Calculations on nickel zinc tin oxide (NiZnSnO$_4$) (space group Imma) with r²SCAN yield a largest spin moment on one atom of 1.670 μB.

Calculations on Cs3BrI2 (space group P4/mmm) with PET-OMAD-S (machine-learned potential) (remark: without LO-TO splitting) yield a highest zone-center phonon of 86 cm⁻¹.

With PBE+D3, we obtain for magnesium oxide (MgO) (at p = 4.5 GPa) an electron effective mass of 0.35 electron masses.

Calculations on LiNbO2S (space group Cc) (+2.25% biaxial strain in the (001) plane) with PBEsol yield an energy relative to the unstrained cell of 5.467 meV/atom and a mean in-plane stress, positive in tension of 3.023 GPa.